{"compound": "YTiNb2Ge2", "space_group": "No. 99", "method": "SCAN", "formation energy [eV/atom]": -0.60}